Computed values

Formula & Case & Method & Remark & Result \\
\hline
bare W(110) & HfCl4 adsorbed on a full inhibitor layer of diethyl sulfide (bound by Et2S → C2H5S* + C2H5*; 2.7 per nm²), less one molecule per cell,, 1.48 nm² cell, gas at 10 Pa & transition-state theory on r2SCAN+rVV10 & not checked against measurements; with estimated vibrations & log10 of the equilibrium fractional coverage of the molecular (non-dissociated) precursor state at 250 °C, ignoring its reactions 0.0 \\
bare TiN(100) & MoF6 adsorbed on a full inhibitor layer of butylphosphonic acid (bound by BuPO3H2 → PC4H10O3* + ½ H2; 5.6 per nm²), 1.78 nm² cell, gas at 10 Pa & transition-state theory on r2SCAN+rVV10 & not checked against measurements; the adsorbed precursor is ionized, so this holds only at about one per cell; with estimated vibrations & log10 of the equilibrium fractional coverage of the molecular (non-dissociated) precursor state at 400 °C, ignoring its reactions -3.2 \\
a-HfO$_2$ with a surface OH coverage of 6.7 per nm² & bis(2,4-dimethylpentadienyl)ruthenium adsorbed, 1.19 nm² cell, gas at 10 Pa & transition-state theory on r2SCAN+rVV10 & not checked against measurements; one patch of a glass that a learned potential made & log10 of the equilibrium fractional coverage of the molecular (non-dissociated) precursor state at 250 °C, ignoring its reactions -0.7 \\
bare Ru(0001) & bis(ethylcyclopentadienyl)ruthenium adsorbed on a full inhibitor layer of bis(dimethylamino)dimethylsilane (bound by SiMe2(NMe2)2 → SiC6H17N2* + ½ H2; 1.9 per nm²), 1.57 nm² cell, gas at 10 Pa & transition-state theory on rev-vdW-DF2//r2SCAN+rVV10 & not checked against measurements; with estimated vibrations & log10 of the equilibrium fractional coverage of the molecular (non-dissociated) precursor state at 250 °C, ignoring its reactions -9.0 \\
a-Si$_3$N$_4$ with 4.3 NH$_2$/nm² and 4.3 NH/nm² & Hf(NO3)4 adsorbed on a full inhibitor layer of acetic acid (bound by AcOH + NH2* → C2H3O2* + NH3; 4.3 per nm²), 1.16 nm² cell, gas at 10 Pa & transition-state theory on rev-vdW-DF2//r2SCAN+rVV10 & not checked against measurements; one patch of a glass that a learned potential made; the slab has a lower form; with estimated vibrations & log10 of the equilibrium fractional coverage of the molecular (non-dissociated) precursor state at 250 °C, ignoring its reactions -6.7 \\
clean copper (111) surface & H2 adsorbed on a full inhibitor layer of acetic acid (bound by AcOH → C2H3O2* + ½ H2; 6.7 per nm²), 1.48 nm² cell, gas at 10 Pa & transition-state theory on r2SCAN+rVV10 & this method missed its lab check on layers' densities and losses & log10 of the equilibrium fractional coverage of the molecular (non-dissociated) precursor state at 250 °C, ignoring its reactions -9.5 \\
clean molybdenum (110) surface & pinacolborane adsorbed, 1.12 nm² cell, gas at 10 Pa & transition-state theory on optB88-vdW//r2SCAN+rVV10 & not checked against measurements & log10 of the equilibrium fractional coverage of the molecular (non-dissociated) precursor state at 250 °C, ignoring its reactions 0.0 \\
methylated amorphous SiO2 (a model of SiOCH), with 2.8 Si-CH3 and 1.4 OH per nm² & tricarbonyl(1,3-cyclohexadiene)ruthenium adsorbed, 1.45 nm² cell, gas at 10 Pa & transition-state theory on HSE06-D3(BJ)//r2SCAN+rVV10 & not checked against measurements; one patch of a glass that a learned potential made; the slab may have a lower form & log10 of the equilibrium fractional coverage of the molecular (non-dissociated) precursor state at 250 °C, ignoring its reactions -8.1 \\
amorphous TiO2 with 4.1 OH per nm² & (benzene)(1,3-cyclohexadiene)ruthenium adsorbed, 1.46 nm² cell, gas at 10 Pa & transition-state theory on r2SCAN+rVV10 & not checked against measurements; one patch of a glass that a learned potential made & log10 of the equilibrium fractional coverage of the molecular (non-dissociated) precursor state at 250 °C, ignoring its reactions -4.1 \\
a-Al$_2$O$_3$ with a surface OH coverage of 7.2 per nm² & RuO4 adsorbed, 1.11 nm² cell, gas at 10 Pa & transition-state theory on r2SCAN+rVV10 & not checked against measurements; includes a surface proton's move; one patch of a glass that a learned potential made; the slab has a lower form & log10 of the equilibrium fractional coverage of the molecular (non-dissociated) precursor state at 250 °C, ignoring its reactions -3.7 \\